Mg3SSeTe (P3m1, no. 156), -1% axial strain in the [11-20] direction by DFT-PBE => calculated energy gap 1.36 eV